Computed values

Measurements on SrTiO3 (Pm-3m) find a band gap of 3.2 eV (cubic perovskite). With GW (G₀W₀@PBEsol), we obtain for cubic SrTiO3 (Pm-3m) a computed bandgap energy of 3.3 eV.
With DFT (PBE), we obtain for orthorhombic PtPdGe2 (Pmc21) an E_f of -0.5 eV per atom.
With LAK, we obtain for a sheet of SnSSe (C2/m) (3 layers) a CBM depth below vacuum of 5.1 eV.
Calculations on rhombohedral PbSnSTe (R3m) with revTPSS (remark: doubtful: the gap is so narrow that the bands may be inverted) yield a hole eff. mass (directional harmonic avg.) of 0.200 m_0.
With DFT (PBEsol), we obtain for tetragonal InGe2NbO8 (I-4m2) an E_f of -1.9 eV per atom.
With DFT (PBE), we obtain for tetragonal Hf2Ni2Al (P4/mbm) a volume per atom of 16 Å³ per atom.
Calculations on monoclinic Si5C3(010) (Cm) (slab thickness = 8.0 Å) with Tersoff (force field) (remark: doubtful: the cells may differ in a second way, such as a distortion that only some of them made, so their differences needn't come from the stated change) yield an E_surf of 1.8 J m⁻².
With DFT (PBEsol), we obtain for the (100) surface of ZrTiO4 (Pmma) (3.9 Å film) an E_surf of 0.7 J m⁻².
Calculations on tetragonal CoPt3Ni2(110) (P4/mmm) (slab thickness = 7.5 Å) with DFT (PBEsol) yield a net spin moment of 0.7 Bohr magnetons per atom.
Calculations on rhombohedral Sn4GeS3Te2(010) (R3m) (slab thickness = 8.3 Å) with DFT-LDA yield an ionization energy of 4.8 eV.
Experimentally, GaS (P63/mmc) has a smallest direct gap of 2.83 eV (single crystal, 298 K, peak position, possibly excitonic, reflection peak). Calculations on beta-GaS with r2SCAN+D3(BJ) yield a computed Eg (direct) of 2.237 eV.
With PBE+D3, we obtain for orthorhombic InGa2Al2P5 (Imm2) an average electron effective mass of 0.35 m_0.
With DFT (r2SCAN), we obtain for the (100) surface of InGa2As3 (I-4m2) (6.2 Å film) a CBM depth below vacuum of 4.6 eV.
With DFT (PBE), we obtain for cubic ordered Na0.75Li1.25Se (P-43m) (remark: doubtful: the cell and its end members may not have kept one structure) a Li2Se–Na2Se mixing energy (Fm-3m endmembers as reference) of 54.62 meV per atom.
Calculations on monoclinic Na2CuF4(010) (P21/c) (slab thickness = 13.8 Å) with revPBE yield a net spin moment of 0.1 Bohr magnetons per atom.
With hybrid DFT (HSE06), we obtain for rhombohedral BAlP2(11-20) (R3m) (slab thickness = 7.0 Å) a CBM depth below vacuum of 4.3 eV.
Calculations on a sheet of WMoO6 (Pmn21) (1 layer) with DFT (PBE) (remark: doubtful) yield an ionization energy of 8.7 eV.
With DFT (PBEsol), we obtain for a neutral As vacancy in SbAs (R3m) (32-atom cell) a density of states N(E) averaged over approximately EF ± 0.4 eV of 0.314 states/eV per atom.
With DFT (PBE), we obtain for orthorhombic AuPb2Sn2(100) (Aea2) (slab thickness = 13.9 Å) a work function of 3.9 eV.
With r2SCAN+D3(BJ)-ATM, we obtain for tetragonal Pt2Ge (I4/mmm) a volume per atom of 16 Å³ per atom.
With DFT (PBE), we obtain for Ni on the Ir site (Ni(Ir)) in cubic LiBeIrCu (F-43m) (dopant: Ni, 12.5%) (remark: doubtful) a density of states N(E) averaged over approximately EF ± 0.4 eV of 0.250 states/eV per atom.
Calculations on rhombohedral KLuF4(11-20) (R-3m) (slab thickness = 3.9 Å) with optB88-vdW yield a computed Eg (direct) of 5.889 eV.
With DFT (PBEsol), we obtain for rhombohedral MgLa2TiO6(11-20) (R-3) (slab thickness = 11.1 Å) an E_surf of 1.1 J m⁻².
Calculations on N substituting for S (site 3 of 7) in CdS (R3m) (14.3% N) with DFT (PBE) yield a total spin moment per cell of 0.991 μ_B and a max. atomic spin moment ms of 0.654 μ_B.